Computed values

| Formula | Space group | System | Theory | Mean radial displacement of the defect's first coordination shell (positive outward) [angstrom] | Maximum host-atom displacement Δr_max [angstrom] |
|---|---|---|---|---|---|
| BiPt₂Te₃ | P-3m1 | neutral tellurium-on-bismuth antisite defect, 36 atoms/cell | DFT-r2SCAN | -0.031 | 0.069 |